First-principles data

LiBaAs (space group #187), +2.4% biaxial strain in (0001), no Poisson relaxation
functional: DFT-r2SCAN
remark: doubtful; without LO-TO splitting
highest zone-center phonon: 379 cm-1

diamond (C)
functional: DFT-PBE
remark: without LO-TO splitting
highest zone-center phonon: 1301 cm-1
measured: highest zone-centre phonon = 1332 cm⁻¹ (diamond, single crystal, Raman)

CSi$_{2}$O$_{6}$ (space group #5)
functional: DFT-PBEsol
remark: without LO-TO splitting
highest zone-center phonon: 1166 cm-1

WO3 (space group Pm-3m), -2% uniaxial strain along [110]
functional: DFT-r2SCAN
remark: without LO-TO splitting
highest zone-center phonon: 624 cm-1